We ran DFT-PBEsol on BaH2(010) (space group Pnma, No. 62) (8.2 Å thick film) and found that its surface energy γ is 0.5 J/m^2.

We ran MACE-MPA-0 (machine-learned potential) on ZrCdCSe(11-20) (space group P3m1, No. 156) (8.0 Å thick film) and found that its surface energy γ is -0.3 J/m^2.

We ran DFT-PBE on Al2GaNb3N8 (space group Pm) (remark: doubtful) and found that its reciprocal of the direction-averaged inverse hole effective mass is 1.692 m₀.

We ran DFT-PBEsol on tetragonal WSi2(001) (space group I4/mmm, No. 139) (3.9 Å thick film) and found that its electron work function is 4.5 eV. Experimentally, WSi2 (I4/mmm) has a work function of 4.7 eV (300 K).

When a neutral C vacancy in Ti4InAlC2 (space group P-6m2) (32-atom cell, from the pure elements) is calculated with DFT (LDA), the formation enthalpy is 3.3 eV.

We ran PET-OMat-S (machine-learned potential) on a neutral Br vacancy in a sheet of TiPBr (36-atom cell, from the pure elements) and found that its formation enthalpy is 2.2 eV.

When the neutral point defect Li_i in FeRuBi2O6 (space group R3, No. 146) (relative to the pure elements, supercell of 30 atoms) is calculated with AM05 (remark: not the ground state; doubtful: it includes the strain energy of another functional's geometry), the formation enthalpy is -0.7 eV.

When γ-Ni(111) (10.0 Å thick film) is calculated with PW91, the DOS near EF (about ±0.2 eV) is 1.833 states/eV per atom, the spin polarization near the Fermi level is -81.01 % and the maximum local spin moment is 0.656 Bohr magnetons.

When InLa6Mg(010) (space group Cm, No. 8) (9.4 Å thick film) is calculated with DFT-PBE, the DOS near EF (about ±0.2 eV) is 1.508 states/eV per atom.

When the (11-20) surface of Ta2CN (space group P3m1) (8.1 Å film) is calculated with DFT-PBEsol, the surface energy γ is 1.8 J/m^2.

When a 2D sheet of Sb2OS2 is calculated with DFT-r2SCAN, the E_vac − E_CBM is 3.3 eV.

When the neutral point defect V_Zn (site 4 of 5) in Zn5S3Se2 (space group Cm, No. 8) (relative to the pure elements, supercell of 30 atoms) is calculated with SevenNet-l3i5 (machine-learned potential), the formation enthalpy is 3.5 eV.

We ran DFT-PBEsol on a (100) slab of Co2ThAs2 (thickness: approx. 8 Å, indexing: ordered cell, substitution: Ni for outermost Co) and found that its electron work function is 4.1 eV.

We ran DFT-PBE on the point defect Mg_In (site 3 of 3) in In5P4Sb (space group I-4m2, No. 119) (10% Mg substitution) (remark: doubtful) and found that its M_tot per cell is 0.000 Bohr magnetons and its maximum local spin moment is 0.000 Bohr magnetons.

We ran PBE+D3 on LiSi2N3(110) (space group Cmc21, No. 36) (13.7 Å thick film) (remark: doubtful: it includes the strain energy of another functional's geometry) and found that its surface energy γ is 2.0 J/m^2.

When the neutral point defect Ge_Sb (site 1 of 2) in hexagonal GeSb4Te7 (36-atom supercell) is calculated with r²SCAN+rVV10, the average outward breathing displacement of the defect's nearest neighbours is -0.068 Å and the largest host-atom relaxation distance is 0.101 Å.

When S substituting for Se in AgSnSe2 (space group R-3m) (1 in 14) is calculated with AM05, the DOS near EF (about ±0.4 eV) is 0.282 states/eV per atom.

We ran DFT (LDA) on GaIn4Sb2As3 (space group Cm, No. 8) and found that its ΔE_mix vs. Imm2 In4GaAs5 and Imm2 In4GaSb5 is 20.08 meV atom⁻¹.

We ran DFT-PBE on MoNiSi (space group F-43m) and found that its DOS near EF (about ±0.4 eV) is 0.988 states/eV per atom, its spin polarization near the Fermi level is 19.09 % and its maximum local spin moment is 1.123 Bohr magnetons.

When rock-salt AlN(001) (6.1 Å thick film) is calculated with revPBE (remark: doubtful: it includes the strain energy of another functional's geometry), the surface energy γ is 1.1 J/m^2.

When the point defect N_C (site 3 of 6) in TaSi5C6 (space group P3m1, No. 156) (substituted fraction x = 1/24) is calculated with GFN1-xTB (tight binding), the DOS near EF (about ±0.4 eV) is 0.193 states/eV per atom.

We ran DFT-PBE on Zn3Li(0001) (space group P63/mmc, No. 194) (8.7 Å thick film) and found that its surface energy γ is 0.7 J/m^2.

We ran AM05 on SnSi2 (space group I-4m2, No. 119) and found that its volume is 25 Å³ per atom.

We ran SevenNet-l3i5 (machine-learned potential) on Sc4ZnMgO8 (space group F-43m, No. 216) and found that its volume is 12 Å³ per atom.

When ScIn3Ga2N6 (space group Cm) is calculated with DFT-PBE, the ΔHf is -0.5 eV per atom.

When Pb4TeSSe2(100) (space group I4/mmm, No. 139) (12.3 Å thick film) is calculated with DFT-PBEsol, the average distance from each atom to its closest neighbor is 2.863 Å, the film thickness measured between the outermost atomic centers is 9.919 Å and the shortest interatomic distance d_min is 2.731 Å.

When the neutral point defect V_N in MoN (space group P63/mmc, No. 194) (32-atom supercell) is calculated with RPBE, the DOS near EF (about ±0.4 eV) is 0.448 states/eV per atom.

We ran vdW-DF-cx on TiBr4 (space group P2/c, No. 13) (remark: doubtful) and found that its effective mass of electrons is 2.80 m₀.

When Al2Ga3P2As3(100) (space group Imm2, No. 44) (4.0 Å thick film) is calculated with DFT-PBE, the surface energy γ is 0.5 J/m^2.

We ran DFT-PBEsol on Sn8AuPd(010) (space group C222, No. 21) (17.3 Å thick film) and found that its surface energy γ is 0.5 J/m^2.

We ran DFT (LDA) on Hg2STe(11-20) (space group R3m, No. 160) (6.6 Å thick film) and found that its surface energy γ is 0.3 J/m^2.

When a neutral Mg vacancy (site 1 of 2) in Mg2BiSb3O12 (space group Cmm2) (36-atom cell, from the pure elements) is calculated with DFT (LDA) (remark: doubtful: it includes the strain energy of another functional's geometry), the formation enthalpy is 10.6 eV.